Simulation summary

Q: What does HSE06 (relaxed in HSE06) give for a N₂ molecule at an interstitial site in amorphous InGaZnO with an In:Ga:Zn ratio of 1:4:1 (average over sites adjacent to voids) (remark: a learned potential made the glass; not checked against measurements; a lower hop is often missed; one hop doesn't show how mobile it is; the sites that gave a value needn't be typical)?
A: The lowest single-hop migration barrier of N₂ in charge state 0 is 1.92 eV.

Q: What does HSE06 (relaxed in HSE06) give for substitutional Cl on the O site in amorphous Ga-Zn-O (Ga:Zn = 5:1) (site-averaged value) (remark: a learned potential made the glass; not checked against measurements; a lower hop is often missed; one hop doesn't show how mobile it is)?
A: The minimum single-hop activation energy for Cl migration, q = +1 is 1.64 eV.

Task: estimate the HSE06 (relaxed in HSE06) result for one H substituting for O in amorphous SnO₂ (site-averaged value) (remark: a learned potential made the glass; not checked against measurements; in r2SCAN it would probably ionise first at some sites).
Answer: lowest elementary-step barrier for H leaving a metal to become a hydroxyl, charge +1 0.84 eV and ΔE‡ of the lowest-barrier H hop among metals, defect charge +1 1.57 eV

Q: What does DFT-HSE06 give for H_i defect in amorphous In-Ti oxide, cation ratio In:Ti = 5:1 (site-averaged value) (remark: a learned potential made the glass; not checked against measurements; in r2SCAN it would probably ionise first at some sites)?
A: The ΔE‡ of the lowest-barrier H hop among metals, defect charge -1 is 0.67 eV.